wurtzite GaN with Ge on 12.5% of the cation sites and compensating vacancies on 4.17% of the cation sites (stress-free, one quasi-random Ga40Ge6N48 cell) was studied in GGA-PBEsol (remark: not checked against measurements), where its a equals 3.179 Å and its lattice constant c equals 5.172 Å. Within rev-vdW-DF2//r²SCAN+rVV10, the reaction Zn(en)* + 2 F* → Zn vacancy + ZnF2(en)(g) (en = ethylenediamine) at a top Zn atom (originally bonded to 4 F and 1 O) on fluorinated (10-10) facet of wurtzite-phase ZnO carrying 11.9 F per square nanometre (lateral cell area of 1.34 nm²) (remark: not checked against measurements; the surface is metastable, as it has a lower form) is found to have an energy cost of releasing the etch product from the surface into the gas phase of 2.59 eV. Within GGA-PBEsol, RuAl (ruthenium aluminide) (Pm-3m, no. 221) (fully relaxed (112)[11-1] shear deformation) (remark: not checked against measurements; in r2SCAN an instability sets in before the peak) is found to have an engineering shear strain at peak shear stress of 28 %. Tricarbonyl(trimethylenemethane)ruthenium adsorbed on a full inhibitor layer of acetic acid (bound by AcOH + OH* → C2H3O2* + H2O; 0.7 per nm²) on methylated a-SiO2 (SiOCH model) with 2.8 Si-CH3 and 1.4 OH per nm² (1.45 nm² surface unit cell, gas-phase pressure of 10 Pa) was studied in transition-state theory on rev-vdW-DF2//r²SCAN+rVV10 (remark: not checked against measurements; one patch of a glass that a learned potential made; the slab may have a lower form; with estimated vibrations), where its log10(equilibrium coverage) of the molecularly adsorbed species at 250 °C, as a fraction of sites and with reactions neglected equals -10.0. Within ωB97X-D3(BJ), the gas-phase reaction Si(CH3)3(NHSi(CH3)3) + Si(OH)(NH2)3 → Si(CH3)3(OSi(NH2)3) + Si(CH3)3(NH2) (second reactant: a molecular model of a silanol on nitride; surface modeled: silicon nitride) is found to have a ΔS‡(298 K, 1 bar) relative to separated reactants on the singlet surface of -217.5 J/(mol K) and a ZPE(TS) − ΣZPE(isolated reactants) for the singlet path of 7.7 kJ/mol. The reaction O-H* + Hf(NMe2)4 → O-Hf(NMe2)3* + HNMe2 (Hf(NMe2)4 = tetrakis(dimethylamido)hafnium) at a full inhibitor layer of iodoethane (bound by EtI → C2H5* + I*; 1.7 per nm²), less one molecule per cell, on amorphous HfO2 film surface with an areal OH density of 6.7/nm² (lateral cell area: 1.19 nm²) was studied in rev-vdW-DF2//r²SCAN+rVV10 (remark: not checked against measurements; one patch of a glass that a learned potential made; other bonds change too), where its ETS relative to the separated reactants equals -0.71 eV, its transition-state energy relative to the adsorbed state equals 0.43 eV, its ΔETS, inhibited minus uninhibited surface, each at its best site equals 0.96 eV, its E(adsorbed products) − E(separated reactants) equals -1.81 eV and its reaction energy to the fully separated products, referenced to the separated reactants equals -1.20 eV. Within PBE0-D3(BJ)//ωB97X-D3(BJ), the gas-phase dissociative electron attachment e⁻ + SeH(NEtMe) → Se(NEtMe)⁻ + H (remark: not checked against measurements) is found to have a thermochemical threshold at 0 K of 1.26 eV. Within RPBE//rev-vdW-DF2, the reaction Sc(Me-amd)* → Sc(CH3NC(CH3)NCH2)* + H* on Al/Sc-terminated Al3Sc(111) (Me-amd: N,N'-dimethylacetamidinate) (remark: this method puts whole depositions too far uphill) is found to have a reaction energy relative to isolated adsorbed species, without coadsorbate interactions of 0.46 eV. Vanadium (V, which isn't a vacancy) on Ge's site in GeSi3 (P-4m2) (an ordered alloy, in the growth that favours it most, with chemical potentials relative to the elements of -1.39 eV for V and 0 eV for Ge) was studied in r²SCAN with HSE06 band edges (remark: not checked against measurements), where its formation energy (charge 0, Fermi level at VBM) equals 4.01 eV, its formation energy (charge -1, Fermi level at VBM) equals 4.23 eV, its formation energy (charge -2, Fermi level at VBM) equals 5.83 eV and its formation energy with the Fermi level at midgap equals 3.76 eV. Within harmonic transition-state theory on optB88-vdW//rev-vdW-DF2, SiI3* → SiI2* + I* on the Si-terminated NbSi2(10-12) surface (remark: the same calculation in rev-vdW-DF2 missed its lab check on barriers; the surface itself rearranges) is found to have a log10 of the reverse reaction rate per site in s⁻¹ at unit coverages and 300 °C of 7.7. the aqueous oxidation of the Si-Si bond of SiH3-SiH3 (a cluster model of silicon) by H2SO5 (3 additional explicit water molecules, 1 M preassociated etchant, single-step oxidation) was studied in ωB97M-V/SMD//B3LYP-D4 (remark: this method missed its lab check), where its reactant complex (RC) electronic energy relative to infinitely separated reactants equals -15.1 kJ/mol, its electronic energy of the transition state relative to the separated reactants (2 Si-O bonds form, Si-Si breaks, O-O breaks and 2 H transfers) equals 94.2 kJ/mol and its electronic energy of the exit-channel complex relative to the separated-reactant asymptote equals -532.9 kJ/mol. A C atom (in C4H10NSi; bonded to 3 H and C) of reacted SiH3(NEt2) (split into C4H10NSi (on Ru) and 3 × H (on Ru)) on bare Ru(0001) (coverage 0.99 per nm²) was studied in PBEsol ΔSCF on r²SCAN+rVV10 geometries (remark: not checked against measurements; other products may be lower; the hole is probably overscreened in this small cell; a charge-transfer final state, so the main line may lie higher), where its core-level C 1s binding-energy shift (relative to C bonded to 3 H and C in gaseous SiH3(NEt2), after adding the adsorbate-free surface's work function) equals -0.30 eV. the gas-phase reaction e + HfCl2(OH) → OH⁺ + HfCl2 + 2e was studied in r²SCAN-D4//ωB97X-D3(BJ) (remark: not checked against measurements), where its thermochemical threshold at 0 K equals 18.81 eV. Within ωB97M-V/SMD//B3LYP-D4, the first transition state in the aqueous cleavage of the Si-N bond of Si(OH)3-NH2 (a cluster model of silicon nitride) by HF with HCl (3 further explicit waters, etchant at 1 mol/L, its parts already together, associative path; at this point: Si-F forms and H transfer) is found to have a Wiberg bond order between the central Si and the leaving N of 0.50, an IAO-derived charge of the silicon center of 1.91 e, an IAO partial charge of the leaving nitrogen atom of -0.78 e and a Wiberg index of the developing Si···F bond of 0.17. Within HSE06, the •Ge≡Ge3 defect near the GeO2/Ge(001) interface in model 2 (z = 2.3 Å into Ge, with z = 0 at interface 1) (remark: one site in one model; one charge is only metastable; this method failed its lab check on Si and SiC) is found to have a +1/0 CTL with respect to the VBM of Ge of -0.24 eV, a thermodynamic transition level (+1/0), energy below the conduction band minimum of Ge of 0.90 eV, a trap energy ET − EV for the +1/0 transition, with respect to the a-GeO2 valence band of 3.00 eV, a depth of the (+1/0) defect level below the conduction band edge of amorphous GeO2 of 2.19 eV, a 0/-1 CTL with respect to the VBM of Ge of -0.02 eV and a thermodynamic transition level (0/-1), energy below the conduction band minimum of Ge of 0.68 eV. An O atom (bonded to 2 In, 1 Ga and 1 Zn; 3.81 Å from the defect) at interstitial H (charge -1; as H on metal; nearest metals In at 1.8 Å, Ga at 2.6 Å, Zn at 2.7 Å, Zn at 2.7 Å and In at 2.7 Å) in amorphous indium gallium zinc oxide with an atomic ratio of In:Ga:Zn = 2:1:1 was studied in HSE06 on r²SCAN geometries (remark: such values missed their lab check; a learned potential made the glass; usually not the lowest form at this charge; includes a lasting rearrangement of the glass), where its ¹⁷O quadrupolar coupling constant C_Q equals 3.19 MHz. Within r²SCAN, an In atom (with a share of the trapped electrons; neighbours O at 2.09, 2.23, 2.31 and 2.42 Å; nearest metal Zn at 2.79 Å; 1.69 Å from the defect) at an O vacancy holding one H (charge -1; as H on metal; the missing O was bonded to 2 In and 1 Zn; nearest metals Zn at 1.7 Å, In at 1.7 Å, In at 2.3 Å, Zn at 3.2 Å and In at 3.3 Å) in amorphous InGaZnO4 of low density (5.53 g/cm³) (remark: not checked against measurements; a learned potential made the glass; metals trap two of the electrons, and in HSE06 such forms are almost never as stable as charge +1; without the cell's charged background, about 0.2 eV higher per unit of positive charge; with the core hole its sign may differ) is found to have a ΔEB(In 1s, initial state) with respect to the pristine-film In average of 0.07 eV and an initial-state In 1s core-level shift (CLS) from the same atom's binding energy in the pristine structure of 0.03 eV. the aqueous cleavage of the Si-O bond of Si(OH)2-O in the ring Si(OH)2O(SiH2O) (a cluster model of strained SiO2) by water (helped by H3PO4) (associative attack at 1 molar etchant, with 3 more water molecules included explicitly) was studied in ωB97M-V/SMD//B3LYP-D4 (remark: this method missed its lab check), where its free energy of the pre-reaction complex with respect to the isolated reactants at 25 °C equals 21.4 kJ/mol, its ΔG_TS1 relative to the sum of the isolated reactants (Si–O bond making, T = 25 °C) equals 32.6 kJ/mol, its Gibbs energy of the addition intermediate at 25 °C measured from the isolated reactants equals 20.4 kJ/mol and its free energy of the product complex with respect to the isolated reactants at 25 °C equals -82.4 kJ/mol. An O atom (neighbours Ga at 1.83 Å (which has 4 O), Ga at 1.92 Å (4 O), In at 2.12 Å (5 O); 3.94 Å from the defect) at an O vacancy (charge +2; the missing O was bonded to 1 In and 2 Ga; nearest metals Ga at 1.7 Å, Ga at 1.8 Å, In at 2.1 Å, Ga at 3.0 Å and Ga at 3.2 Å) in a-In-Ga-O (cation ratio In:Ga = 1:1) (broadening of 1 eV, energy axis shifted so the ZnO peak matches experiment) was studied in LAK with a full core hole on r²SCAN geometries (remark: such values missed their lab check; a learned potential made the glass), where its oxygen K-edge photoabsorption onset (defined by σ reaching 0.25 Mb) equals 532.55 eV, its centre of gravity of the oxygen K-edge X-ray absorption spectrum over 528–548 eV equals 538.49 eV, its energy of the 1st of 2 peaks in the oxygen K-edge X-ray absorption spectrum equals 535.4 eV and its E_peak (O K-edge XAS, 2nd of 2 peaks) equals 542.9 eV. A Re_i center in Si (silicon) (charge 0, spin 1/2, about D2 symmetry, nucleus: Si with 4 Si at 2.35 to 2.39 Å and 1 Re at 2.72 Å, 2.72 Å from the atom with the most spin, mean of 2 alike, the lower in isotropic coupling's size of 2 such) was studied in PBEsol on HSE06 geometries (remark: not a gapped ground state in this method; sensitive to the k-mesh), where its atomic spin population (Voronoi partitioning) equals 0.010 electrons. Within r²SCAN-D4//ωB97X-D3(BJ), gaseous (CF3)2CO (name: hexafluoroacetone) (remark: this method's mean absolute error is over its lab check's limit) is found to have an IE_v of 11.36 eV and an adiabatic EA of 1.59 eV. A Cl atom (bonded to Si, and to Ti of the surface; Cl-Si 2.12 Å, Cl-surface Ti 2.77 Å) of intact adsorbed Si(nPr)Cl3 on bare TiN(100) surface (θ = 0.86 nm⁻²) was studied in r²SCAN on r²SCAN+rVV10 geometries (remark: at best metastable, as a reacted form is lower; a bond of the surface opens), where its Bader atomic charge q(Cl) in the electronic ground state equals -0.76 e, its Bader charge of Cl with the core hole (hole charge included) equals -0.10 e and its extra electrons in the adsorbate's Bader volumes with the core hole relative to the ground state (overestimate of charge transfer) equals 0.51. the Si(NH2)F2-N(SiH3)2 + H2O reaction in aqueous solution (Si–N cleavage, silicon nitride cluster model) (model with 3 extra explicit waters, reacting associatively in pure water) was studied in PBE0-D3(BJ)/SMD//B3LYP-D4 (remark: this method missed its lab check), where its free energy of the pre-reaction complex with respect to the isolated reactants at 25 °C equals 18.5 kJ/mol, its ΔG_TS1 relative to the sum of the isolated reactants (Si–O bond making, T = 25 °C) equals 35.9 kJ/mol, its G(first intermediate, adduct) − G(separated reactants) at 25 °C equals 24.6 kJ/mol, its relative Gibbs energy of TS2 (3 H transfers, 25 °C, separated reactants = 0) equals 24.2 kJ/mol, its ΔG(IM2) relative to isolated reactants (adduct, T = 25 °C) equals -19.5 kJ/mol and its Gibbs energy ΔG of transition state 3 (silicon–oxygen bond formation) at 25 °C with respect to the reactants at infinite separation equals 0.3 kJ/mol. single Al adatom on a free-standing pristine GaSe monolayer (relaxed adsorbed position, 64 atoms per periodic cell of the sheet) was studied in HSE06+rVV10 on r²SCAN+rVV10 geometries, where its HOMO energy relative to the vacuum level on the atom's side equals -3.92 eV and its absolute LUMO level on the vacuum scale, atom side equals -3.39 eV. the third intermediate in the aqueous cleavage of the Si-N bond of Si(OH)3-NHSiF3 (a cluster model of silicon nitride) by HF2⁻ (3 further explicit waters, etchant at 1 mol/L, associative path; at this point: adduct) was studied in ωB97M-V/SMD//B3LYP-D4, where its Wiberg bond order between the central Si and the leaving N equals 0.32, its IAO-derived charge of the silicon center equals 1.91 e, its IAO partial charge of the leaving nitrogen atom equals -1.02 e and its new-bond Si–F Wiberg index equals 0.54. a Si vacancy near the interface of HfO2/SiO2 on Si0.75Ge0.25(001) strained to Si (1.7 Å into the Si0.75Ge0.25 from interface 1, the upper (001) face of Si0.75Ge0.25 against SiO2, at a site bonded to 1 Ge + 3 Si) was studied in HISS (remark: one site in one model; a nearby site is lower; a lower state of another sort isn't counted; includes a wider rearrangement of the stack; not converged with the cell's size; an unsure charge correction; the same calculation in HSE06 missed its lab check), where its thermodynamic charge-state transition energy (0/-4) from the valence band top of Si0.75Ge0.25 equals 0.32 eV. gaseous SnF4(CO)⁺ (doublet, in loosely held pieces, cation of: carbonyltetrafluorotin) was studied in ωB97X-D3(BJ) (remark: DFT may falsely share the charge between the ion's pieces), where its shortest Sn–F interatomic distance equals 1.853 Å and its interatomic distance d(Sn-C) equals 3.395 Å. Within r²SCAN+rVV10//rev-vdW-DF2, BHF adsorbed on Rh(211) (remark: the same calculation in rev-vdW-DF2 missed its lab check; some starts fell apart, so it may be short-lived; the slab's lower magnetic state isn't used) is found to have a formation energy relative to BH3(g), HF(g) and H2(g) of -2.58 eV. the H3PO4-promoted aqueous-phase hydrolysis of the Si-O linkage in the Si(OH)F2-OSiH3 cluster representing SiO2 (associative attack at 1 molar etchant, with 3 more water molecules included explicitly) was studied in ωB97M-V/SMD//B3LYP-D4 (remark: this method missed its lab check; in ωB97M-V/SMD it lies below a neighboring minimum, so is no barrier from that side), where its Gibbs free energy of TS3 (H transfer) relative to the separated reactants at 25 °C equals 38.7 kJ/mol. gaseous MoOCl3I was studied in ωB97X-D3(BJ), where its total dipole moment equals 0.33 D. A Co_Ga center in beta-gallium(III) oxide (C2/m, no. 12) (lowest formation energy configuration for each q) was studied in r²SCAN (remark: the supercell may bias an open shell's anisotropy; not checked against measurements), where its dE_f/dε_∥ ((001) biaxial strain, tension positive, charge state +1, EF = E_VBM) equals 82 meV/% and its strain coefficient of the formation energy for uniaxial stress along [100], tension positive, charge state q = +1, EF = VBM equals 32 meV/%. gaseous Rh(thd)(CO)2 (name: dicarbonyl(2,2,6,6-tetramethyl-3,5-heptanedionato)rhodium) was studied in binary-encounter-Bethe (BEB) theory on Hartree-Fock orbitals with an ωB97M-V threshold (remark: not checked against measurements; Hartree-Fock's electronic state may differ from DFT's), where its maximum total EI cross section equals 38.3 Å² and its electron impact energy at maximum σ_ion equals 84 eV.